DFT results

## amorphous SiO2 with 4.1 OH per nm², reaction [C6H4N3]* + MoCl5 → Cl* + [C6H4N3]MoCl4 at a full inhibitor layer of benzotriazole (bound by benzotriazole + OH* → C6H4N3* + H2O; 2.1 per nm²), less one molecule per cell,, 1.45 nm² cell, gas at 10 Pa
transition-state theory on rev-vdW-DF2//r2SCAN+rVV10 results
remark: not checked against measurements; from a constrained structure, not a true saddle; one patch of a glass that a learned potential made; the reference layer relaxed to a lower form; the slab has a lower form; with estimated vibrations
lg(r<sub>net</sub> / s⁻¹) per site, competing pathways excluded, T = 250 °C: -10.0
lg(r<sub>net</sub> / s⁻¹) per site, competing pathways excluded, T = 400 °C: -8.0
lg(r<sub>net</sub> / s⁻¹) per site, competing pathways excluded, T = 550 °C: -6.7

## Ru(0001) (clean surface), reaction Ru(cymene)(chd) → Ru(cymene)* + chd* (Ru(cymene)(chd) = (1,3-cyclohexadiene)(p-cymene)ruthenium) at a full inhibitor layer of aniline (bound by aniline → C6H6N* + ½ H2; 1.9 per nm²), 1.57 nm² cell, gas at 10 Pa
transition-state theory on optB88-vdW//r2SCAN+rVV10 results
remark: not checked against measurements; a spectator ligand has slipped on or left its metal; from a constrained structure, not a true saddle; its electronic state is in doubt; the product can fall back, so it assumes a further step that takes 1 s; with estimated vibrations
lg(r<sub>net</sub> / s⁻¹) per site, competing pathways excluded, T = 150 °C: -17.5
lg(r<sub>net</sub> / s⁻¹) per site, competing pathways excluded, T = 250 °C: -16.9
lg(r<sub>net</sub> / s⁻¹) per site, competing pathways excluded, T = 350 °C: -16.6

## hydroxylated monoclinic ZrO<sub>2</sub>(-111) facet bearing 4.5 bridging OH groups per square nanometer, reaction O-[C4H12NSi]* + Ru(EtCp)2 → O-Ru(EtCp)* + [C4H12NSi]EtCp* (Ru(EtCp)2 = bis(ethylcyclopentadienyl)ruthenium) at a full inhibitor layer of bis(dimethylamino)dimethylsilane (bound by SiMe2(NMe2)2 + H* → SiC4H12N* + C2H7N; 2.3 per nm²), less one molecule per cell,, 1.33 nm² cell, gas at 10 Pa
transition-state theory on ωB97M-V//r2SCAN+rVV10 results
remark: not checked against measurements; from a constrained structure, not a true saddle; the final products' energy is unknown; with estimated vibrations
lg(r<sub>net</sub> / s⁻¹) per site, competing pathways excluded, T = 150 °C: -75.1
lg(r<sub>net</sub> / s⁻¹) per site, competing pathways excluded, T = 250 °C: -60.5
lg(r<sub>net</sub> / s⁻¹) per site, competing pathways excluded, T = 350 °C: -51.1

## Mo(110) (clean surface), reaction Mo(NtBu)2(NMe2)2 → Mo(NtBu)(NMe2)2* + NtBu* (Mo(NtBu)2(NMe2)2 = bis(tert-butylimido)bis(dimethylamido)molybdenum) at a full inhibitor layer of butanal (bound by butanal → C4H7O* + ½ H2; 5.9 per nm²), less one molecule per cell,, 1.54 nm² cell, gas at 10 Pa
transition-state theory on rev-vdW-DF2//r2SCAN+rVV10 results
remark: not checked against measurements; a structure isn't fully relaxed; a surface atom is drawn up, over an unknown barrier; from a constrained structure, not a true saddle; its electronic state is in doubt; the final products' energy is unknown; with estimated vibrations
lg(r<sub>net</sub> / s⁻¹) per site, competing pathways excluded, T = 150 °C: -80.0
lg(r<sub>net</sub> / s⁻¹) per site, competing pathways excluded, T = 250 °C: -65.9
lg(r<sub>net</sub> / s⁻¹) per site, competing pathways excluded, T = 350 °C: -56.3

## (0001) surface of β-Si<sub>3</sub>N<sub>4</sub> bearing 6.0 chlorine atoms and 6.0 NH groups per square nanometer, reaction Mo(CO)6 → Mo(CO)5* + CO, 1.50 nm² cell, gas at 10 Pa
transition-state theory on HSE06-D3(BJ)//r2SCAN+rVV10 results
remark: r2SCAN+rVV10 missed its lab check on sticking probabilities
lg(r<sub>net</sub> / s⁻¹) per site, competing pathways excluded, T = 150 °C: -12.7
lg(r<sub>net</sub> / s⁻¹) per site, competing pathways excluded, T = 250 °C: -10.1
lg(r<sub>net</sub> / s⁻¹) per site, competing pathways excluded, T = 350 °C: -8.4
lg(r<sub>net</sub> / s⁻¹) per site, competing pathways excluded, T = 450 °C: -7.1

## amorphous Al2O3 with 7.2 OH per nm², carrying the product of MoF6 → MoF5* + F* (with one of the surface's O pulled off it and onto the Mo in the product's settled form, so that the unit has no bond to the surface), reaction MoOF5* + H2 → MoHF5(OH)*, 1.11 nm² cell, gas at 10 Pa
transition-state theory on r2SCAN+rVV10 results
remark: not checked against measurements; one patch of a glass that a learned potential made; the precursor's own reaction is doubtful; the product can fall back, so it assumes a further step that takes 1 s; the slab has a lower form; with estimated vibrations
lg(r<sub>net</sub> / s⁻¹) per site, competing pathways excluded, T = 150 °C: -26.6
lg(r<sub>net</sub> / s⁻¹) per site, competing pathways excluded, T = 250 °C: -23.7
lg(r<sub>net</sub> / s⁻¹) per site, competing pathways excluded, T = 350 °C: -21.8
lg(r<sub>net</sub> / s⁻¹) per site, competing pathways excluded, T = 450 °C: -20.4

## W(110) (clean surface), reaction [C8H20NSi]* + HfCl4 → Cl* + [C8H20NSi]HfCl3* at a full inhibitor layer of butyl(dimethylamino)dimethylsilane (bound by SiMe2(nBu)(NMe2) → SiC8H20N* + ½ H2; 2.0 per nm²), less one molecule per cell,, 1.48 nm² cell, gas at 10 Pa
transition-state theory on rev-vdW-DF2//r2SCAN+rVV10 results
remark: not checked against measurements; from a constrained structure, not a true saddle; the product can fall back, so it assumes a further step that takes 1 s; with estimated vibrations
lg(r<sub>net</sub> / s⁻¹) per site, competing pathways excluded, T = 150 °C: -17.8
lg(r<sub>net</sub> / s⁻¹) per site, competing pathways excluded, T = 250 °C: -17.1
lg(r<sub>net</sub> / s⁻¹) per site, competing pathways excluded, T = 350 °C: -16.5

## amorphous TiO<sub>2</sub> with 4.1×10¹⁴ OH/cm², reaction O-H* + MoO2Cl2 → O-MoO2Cl* + HCl at a full inhibitor layer of (dimethylamino)trimethylsilane (bound by SiMe3(NMe2) + H* → SiC3H9* + C2H7N; 3.4 per nm²), less one molecule per cell,, 1.46 nm² cell, gas at 10 Pa
transition-state theory on HSE06-D3(BJ)//r2SCAN+rVV10 results
remark: not checked against measurements; one patch of a glass that a learned potential made; with estimated vibrations
lg(r<sub>net</sub> / s⁻¹) per site, competing pathways excluded, T = 250 °C: 1.5
lg(r<sub>net</sub> / s⁻¹) per site, competing pathways excluded, T = 400 °C: 0.8
lg(r<sub>net</sub> / s⁻¹) per site, competing pathways excluded, T = 550 °C: 0.4

## Si(100) (2×1) reconstructed surface with every dimer atom capped by one H, reaction Si-H* + MoCl5 → Si-Cl* + MoHCl4, 1.18 nm² cell, gas at 10 Pa
transition-state theory on HSE06-D3(BJ)//r2SCAN+rVV10 results
remark: r2SCAN+rVV10 missed its lab check on sticking probabilities
lg(r<sub>net</sub> / s⁻¹) per site, competing pathways excluded, T = 150 °C: 1.8
lg(r<sub>net</sub> / s⁻¹) per site, competing pathways excluded, T = 250 °C: 1.4
lg(r<sub>net</sub> / s⁻¹) per site, competing pathways excluded, T = 350 °C: 1.1
lg(r<sub>net</sub> / s⁻¹) per site, competing pathways excluded, T = 450 °C: 0.9

## bare TiN(100), reaction Ru(EtCp)(dmpd) → Ru(dmpd)* + EtCp* (Ru(EtCp)(dmpd) = (2,4-dimethylpentadienyl)(ethylcyclopentadienyl)ruthenium) at a full inhibitor layer of acetic acid (bound by AcOH → C2H3O2* + ½ H2; 5.6 per nm²), 1.78 nm² cell, gas at 10 Pa
transition-state theory on r2SCAN+rVV10 results
remark: not checked against measurements; a surface atom is drawn up, over an unknown barrier; from a constrained structure, not a true saddle; its electronic state is in doubt; the final products' energy is unknown; with estimated vibrations
lg(r<sub>net</sub> / s⁻¹) per site, competing pathways excluded, T = 150 °C: -73.9
lg(r<sub>net</sub> / s⁻¹) per site, competing pathways excluded, T = 250 °C: -60.0
lg(r<sub>net</sub> / s⁻¹) per site, competing pathways excluded, T = 350 °C: -50.5

## amorphous WO3 with 4.1 OH per nm² (a model of tungsten's native oxide), reaction O-H* + MoO2Cl2 → O-MoO2Cl* + HCl at a full inhibitor layer of bis(dimethylamino)dimethylsilane (bound by SiMe2(NMe2)2 + 2 H* → SiC4H13N* + C2H7N; 2.0 per nm²), less one molecule per cell,, 1.46 nm² cell, gas at 10 Pa
transition-state theory on HSE06-D3(BJ)//r2SCAN+rVV10 results
remark: not checked against measurements; from a constrained structure, not a true saddle; one patch of a glass that a learned potential made; with estimated vibrations
lg(r<sub>net</sub> / s⁻¹) per site, competing pathways excluded, T = 250 °C: 4.2
lg(r<sub>net</sub> / s⁻¹) per site, competing pathways excluded, T = 400 °C: 4.2
lg(r<sub>net</sub> / s⁻¹) per site, competing pathways excluded, T = 550 °C: 4.1

## a-MoO<sub>3</sub> with 4.1 OH/nm² (Mo native oxide model), reaction O-[C3H9Si]* + Hf(NMe2)4 → O-Hf(NMe2)3* + [C3H9Si]NMe2 (Hf(NMe2)4 = tetrakis(dimethylamido)hafnium) at a full inhibitor layer of (dimethylamino)trimethylsilane (bound by SiMe3(NMe2) + H* → SiC3H9* + C2H7N; 2.7 per nm²), 1.46 nm² cell, gas at 10 Pa
transition-state theory on optB88-vdW//r2SCAN+rVV10 results
remark: not checked against measurements; a structure isn't fully relaxed; from a constrained structure, not a true saddle; its electronic state is in doubt; one patch of a glass that a learned potential made; with estimated vibrations
lg(r<sub>net</sub> / s⁻¹) per site, competing pathways excluded, T = 150 °C: -19.2
lg(r<sub>net</sub> / s⁻¹) per site, competing pathways excluded, T = 250 °C: -16.2
lg(r<sub>net</sub> / s⁻¹) per site, competing pathways excluded, T = 350 °C: -14.1